Simulation summary

With DFT (LDA), we obtain for monoclinic CsRbNa$_2$TiTe$_4$ (P2) a ΔE$_{mix}$ vs. C222 Cs$_2$Na$_2$TiTe$_4$ and C222 Rb$_2$Na$_2$TiTe$_4$ of -1.190 meV atom⁻¹.